Calculated properties

the gas-phase dissociative electron attachment e⁻ + HfHCl3 → HfCl3⁻ + H was studied in r2SCAN-D4//ωB97X-D3(BJ) (remark: not checked against measurements), where its thermodynamic threshold energy at 0 K equals 2.06 eV. The carbon-nitrogen pair (C$_{\mathrm{Si}}$–N$_{\mathrm{i}}$) in diamond cubic silicon (in its lowest form at each charge) was studied in DFT-r2SCAN, where its transition level ε(+1/0) measured from the VBM equals 0.15 eV, its shift per unit pressure of the (+1/0) defect level measured from the valence band edge, E$_{T}$ − E$_{V}$ equals -13 meV/GPa and its pressure derivative of the (+1/0) level depth below the conduction-band minimum equals -4 meV/GPa. A Si atom (bonded to 3 O at 1.61 to 1.65 Å and 1 Si at 2.56 Å; 1.3 Å from the defect's centre; 1.5 Å into the amorphous SiO2 from the interface) at an O vacancy (charge 0; 0.2 Å into the amorphous SiO2 from the interface) in a stack of atomistic model 2 of SiO$_{2}$ on the (001) surface of silicon was studied in HSE06 ΔSCF (remark: atoms' shifts narrowly missed their lab check; one small model of the interface; the frozen core made Si's shifts 12% too large in test molecules; includes this model's interface dipole), where its Si 2p CLS vs. the average BE inside defect-free Si equals 2.93 eV. Within optB88-vdW//rev-vdW-DF2, Ti(NH)I₂* → TiI₂* + NH* on N/Ti-terminated TiN(100) (remark: this method puts whole depositions too far uphill) is found to have a reaction energy E$_{rxn}$, non-interacting separate adsorbates of 2.01 eV. Within HISS, interstitial F in amorphous InGaZnO4 (at a site where it rests at charge -1 as a fluoride ion, with F bonded to Zn at 1.98 Å, In at 2.23 Å, Zn at 2.36 Å, Zn at 2.39 Å, Fermi level at the conduction band minimum, against ½F2) (remark: a learned potential made the glass; not checked against measurements; one site in one model; includes a lasting rearrangement of the glass) is found to have a defect formation energy, q = -1 of -4.00 eV. Within r2SCAN+rVV10, Hf(NEt2)4 adsorbed on amorphous SiO2 with 4.1 Si-CH3 per nm² (coverage 0.34 per nm², intact) (remark: not checked against measurements; one small patch, and a learned potential made the glass) is found to have a binding energy to the surface (negative if bound) of -0.82 eV. The phosphorus-oxygen pair (P$_{\mathrm{Si}}$–O$_{\mathrm{i}}$) in β-silicon nitride (P6$_{3}$/m, no. 176) (charge 0, spin 1/2, about Cs symmetry, nucleus: N with 3 Si at 1.74 to 1.75 Å, 2.8 Å from the atom with the most spin, mean of 2 alike) was studied in DFT-HSE06, where its ¹⁴N principal hyperfine coupling constant (smallest in magnitude) equals 2.18 MHz, its intermediate-magnitude principal value of the ¹⁴N hyperfine tensor equals 2.18 MHz, its largest-magnitude principal component of the nitrogen-14 hyperfine interaction equals 13.2 MHz and its core contribution to A$_{iso}$(¹⁴N) equals -3.48 MHz. a two-atom system of uncharged K and Ru in free space (lowest electronic state found) was studied in scalar-relativistic r2SCAN, where its HOMO eigenvalue at an interatomic distance of 1.2 Å equals -4.92 eV, its HOMO eigenvalue at an interatomic distance of 1.3 Å equals -4.72 eV, its HOMO eigenvalue at an interatomic distance of 1.4 Å equals -4.66 eV, its HOMO eigenvalue at an interatomic distance of 1.5 Å equals -4.39 eV, its HOMO eigenvalue at an interatomic distance of 1.6 Å equals -4.03 eV and its HOMO eigenvalue at an interatomic distance of 1.8 Å equals -3.40 eV. polar orthorhombic (Pca21) Hf0.5Zr0.5O2 with Gd on 18.8% of the cation sites and compensating vacancies on 4.69% of the O sites (stress-free, one quasi-random Hf13Zr13Gd6O61 cell, uniform polarization reversal through the tetragonal structure) was studied in r2SCAN+rVV10 (remark: not checked against measurements; the polar phase is strongly distorted; a more distorted form of the stress-free polar phase is lower; the tetragonal structure is distorted; the reversed state isn't stable), where its ΔE‡ to reach the t phase equals 5.2 meV per formula unit. the gas-phase ion-pair formation e⁻ + SiMe2(OSiMe3)2 → (CH3)2SiOSi(CH3)2OSi(CH3)3⁺ + CH3⁻ + e⁻ (parent molecule: octamethyltrisiloxane) was studied in r2SCAN-D4//ωB97X-D3(BJ) (remark: not checked against measurements), where its thermodynamic threshold energy at 0 K equals 9.46 eV. Within LAK on r2SCAN geometries, an O atom (bonded to 2 In and 1 Ga; 3.45 Å from the defect) at interstitial H (charge +1; as a hydroxyl; nearest metals Zn at 2.4 Å, In at 2.5 Å, In at 2.8 Å, In at 3.0 Å and In at 3.1 Å) in amorphous In-Ga-Zn oxide (In:Ga:Zn = 5:1:3) (remark: such values missed their lab check; a learned potential made the glass) is found to have a C_Q (e²qQ/h) of ¹⁷O of 5.23 MHz. Within PBEsol on HSE06 geometries, the mean line of the regular Si atoms inside the amorphous Si3N4 in a stack of Si3N4 on GaN(1-100) (remark: one small model of the interface; the frozen core made Si's shifts 12% too large in test molecules) is found to have a SD of the initial-state Si 2p CLS over atomic sites of 0.34 eV.